- sulvanite-type Cu3TaTe4, (110) facet: r2SCAN+rVV10 γ_surf 0.7 J/m²
- Li3BiO4 [I-43m], temperature: 300: Boltzmann equation in PET-MAD, on a structure that the potential relaxed and DFT didn't mean ratio of phonon linewidth to phonon frequency at 300 K from the Boltzmann equation with MLIP force constants 10.97 %
- tetragonal Th2Ge2NbN7 [P-421m, No. 113]: r2SCAN with the gap of HSE06, with independent particles extinction coefficient κ of the film at a wavelength of 532 nm 0.00, real part of the film's complex refractive index at 532 nm 2.60
- orthorhombic GeSiO4 [Cmmm, No. 65], temperature: 300: Boltzmann equation in r2SCAN κl,avg at T = 300 K (r²SCAN) 52.6 W/(m·K), lattice thermal conductivity along the least conductive direction at 300 K (BTE, r2SCAN) 40.88 W/(m·K), ratio of κL in the most conductive direction to that in the least conductive at 300 K (Boltzmann transport, r²SCAN) 1.68, average phonon linewidth-to-frequency ratio at 300 K from the Boltzmann transport equation with r2SCAN 0.70 %, coherence fraction κC/(κP + κC) at 300 K from r2SCAN BTE calculations 0.70 %
- Hg2VO3 [C2/m]: DFT (r2SCAN) calculated density 7.91 g/cm^3, E_compound − E_competing phases 10 meV per atom, cohesive energy 3.91 eV per atom
- monoclinic titanium vanadium oxide (Ti3V2O9) [C2/c, No. 15]: r2SCAN+U site magnetic moment (max.) 1.42 μ_B, volume magnetization μ0M 0.00 T, E(lowest non-FM order) − E(FM) -6 meV per magnetic atom
- trigonal ytterbium beryllium phosphide (YbBe2P2) [P-3m1, No. 164]: hybrid DFT (HSE06) calculated energy gap 0.6 eV
- Bi2Sb4Te9 [P-3m1]: rev-vdW-DF2 calculated density 6.80 g/cm^3, E_compound − E_competing phases -2 meV per atom
- tetragonal lithium calcium vanadium oxide (LiCaVO4) [I-4, No. 82]: DFT (r2SCAN) cell volume per atom 12 Å^3/atom
- trigonal Pt-Au-Al compound PtAu2Al6 [P-3m1, No. 164]: DFT (r2SCAN) formation energy from the elements -0.6 eV per atom
- MgBiSb2 [R-3m]: r2SCAN+rVV10 formation energy from the elements -0.1 eV per atom
- trigonal zinc titanium nitride (ZnTiN2) [P3m1, No. 156]: DD-RSH-CAM with spin-orbit coupling calculated smallest vertical gap relative to the band gap Eg, both from DD-RSH-CAM 0.42 eV
- AgHg2InS4 [I-42m]: r2SCAN+rVV10 net magnetization 0.0 μB per atom
- wurtzite AlN [P63mc]: hybrid DFT (HSE06) calculated minimum direct energy gap 5.60 eV; vs measured: band gap 6.1 eV
- Tl3TaTe4 [I-43m]: an independent-particle absorption spectrum (r2SCAN+rVV10, shifted to HSE06's gap) static birefringence Δn (IPA) 0.000, polarization anisotropy of the absorption onset 0.00 eV, n(0) (IPA) 3.09, high-frequency dielectric constant ε∞ in the independent-particle approximation 9.55, maximum theoretical power conversion efficiency (PCE) of a solar absorber layer 50 nm thick 11.2 %, calculated absorption onset relative to the band gap 0.24 eV
- hexagonal sodium niobium oxide (NaNbO2) [P63/mmc, No. 194], (0001) facet: r2SCAN+rVV10 VBM depth below vacuum 2.8 eV